## *CH3CH2I → *CH2CH2I + *H over W(110)
RPBE//rev-vdW-DF2 results
remark: further bonds break past the saddle
activation energy (Ea) relative to the adsorbed reactant state: 0.27 eV
energy of the activated complex relative to the reactant in the gas phase: -0.24 eV

## N2H4* dissociation to NH2NH* and H* on the PhEt-covered Mo(110) surface (1.7 PhEt/nm²), 1.75 nm² cell, PhEt: ethylbenzene
r2SCAN+rVV10//rev-vdW-DF2 results
remark: the same calculation in rev-vdW-DF2 missed its lab check on clean surfaces' barriers; the search may have missed a lower arrangement of the layer
activation energy (Ea) relative to the adsorbed reactant state: 0.44 eV
reverse activation energy relative to the separately adsorbed products: 2.03 eV

## CH3CH(CH3)O_ads → CH3CHCH3_ads + O_ads on aluminum-terminated Al3Ti(110)
rev-vdW-DF2 results
remark: this method missed its lab check; the barrier may be too low, as DFT didn't follow the whole path
activation energy (Ea) relative to the adsorbed reactant state: 0.72 eV

## the reaction cyclo[C(O)CH2CHCHCHCH2CH2CH]* → cyclo[C(O)CH2CHCHCHCHCH2CH]* + H* on Cu(111)
RPBE//rev-vdW-DF2 results
activation energy (Ea) relative to the adsorbed reactant state: 0.87 eV

## the reaction Ni(CH2CHCH2)(Cp)* → Ni(cyclo[CCHCHCHCH])(CH2CHCH2)* + H* on Al/Ni-terminated NiAl(110) precovered with 2.1 CH2CHCH2 per nm², 0.94 nm² cell
RPBE//rev-vdW-DF2 results
remark: the reactant is unbound in this method, so this means little
activation energy (Ea) relative to the adsorbed reactant state: 1.47 eV

## reaction CH3NH* → CH3* + NH* on Si-terminated IrSi(011) (axes b < a < c)
RPBE//rev-vdW-DF2 results
activation energy (Ea) relative to the adsorbed reactant state: 2.83 eV

## the reaction CHNH2* → CHNH* + H* on Si-terminated hexagonal MoSi2(10-11)
optB88-vdW//rev-vdW-DF2 results
remark: the same calculation in rev-vdW-DF2 missed its lab check
activation energy (Ea) relative to the adsorbed reactant state: 1.00 eV

## Ru–CH3C(CH2)CC(CH2)CH3 bond cleavage in adsorbed Ru(CH3C(CH2)CC(CH2)CH3) on Ru(10-11), with both fragments staying adsorbed
rev-vdW-DF2 results
remark: this method missed its lab check; only an estimate, as no saddle converged
activation energy (Ea) relative to the adsorbed reactant state: 0.63 eV